Simulation summary

compound	symmetry	theory	energy of mixing ΔE_mix (reference states: InSb and InAs, both in space group P63mc) [meV per atom]
orthorhombic In3Sb2As	No. 36	MACE-MPA-0 (machine-learned potential)	8.305